Simulation summary

r2SCAN+rVV10 predicts that BiPSe2Y4 (P2/m, No. 10) has a DOS at the Fermi level (SOC included) of 0.39 per eV per atom.